First-principles data

DFT (r2SCAN) run on tetragonal Ru4 Sc5 Sr1 (space group P4/nmm, tetragonal) finished: elastic shear modulus = 25 GPa, modulus of elasticity = 64 GPa
RPBE run on orthorhombic Dy2 Ru2 Sn1 (space group Immm, orthorhombic), (001) surface finished: RPBE-calculated nitrogen adsorption energy ΔE_N* = -0.92 eV
DFT (r2SCAN) run on triclinic Ba3 Cu4 F3 La1 O1 Se4 (space group P-1, triclinic) finished: net magnetization = 0.0 Bohr magnetons per atom
hybrid DFT (HSE06) run on monoclinic Mn1 Na1 Nd1 O6 W1 (space group Pc, monoclinic) (remark: 4f moments left out) finished: maximum on-site magnetic moment = 4.17 μB, μ_0M_s = 0.00 T, energy of the lowest non-ferromagnetic order relative to the ferromagnetic state = -8 meV per magnetic atom
DFT (r2SCAN) run on hexagonal Ge3 Hf14 N12 (space group P-6m2, hexagonal) finished: net magnetization = 0.0 Bohr magnetons per atom
hybrid DFT (HSE06) run on Ba2OTe (space group P4/nmm) finished: net magnetization = 0.0 Bohr magnetons per atom
r2SCAN+rVV10 run on Mg5Bi2Te2 (space group P42/nmc), (118) surface finished: surface formation energy = 0.5 J m-2
DFT (LDA) run on cubic La1 Pd3 S4 (space group Pm-3n, cubic), (211) surface finished: WF = 5.0 eV
DFT (r2SCAN) run on InZr2N2 (space group P4/nmm), neutral In vacancy finished: change in net magnetic moment per vacancy = 0.00 μB
DFT (r2SCAN) run on Zn4BeS5 (space group I-4m2) finished: m*_DOS,e = 0.24 m_e, m*_DOS,h = 1.50 m_e, minimum CB to CB+1 separation ΔE_min around the CBM = 0.37 eV, electron effective mass in the lightest direction = 0.24 m_e, effective electron mass mn* in the direction of largest mass = 0.28 m_e, absolute CBM offset between spin channels = 0.00 eV
DFT (r2SCAN) run on trigonal Al11 Cu2 Pd24 Ta1 Zn10 (space group P-3m1, trigonal) finished: elastic shear modulus = 37 GPa, modulus of elasticity = 103 GPa
r2SCAN+U+rVV10 run on triclinic Co5 Na2 O10 (space group P-1, triclinic) finished: volume per atom = 11 A^3/atom
DFT (r2SCAN) run on orthorhombic Ag1 Cs2 Pa1 Te4 (space group Fddd, orthorhombic) finished: formation energy per atom = -0.9 eV/atom
DFT (r2SCAN) run on tetragonal Cd1 Cu2 O4 (space group I41/a, tetragonal) finished: net magnetization = 0.0 Bohr magnetons per atom
PBE0 run on rhombohedral O6 Sc1 Y3 (space group R-3, rhombohedral) finished: volume per atom = 14 A^3/atom
evGW0 run on Mo2SiS6 (space group Cmm2) finished: calculated Eg = 2.4 eV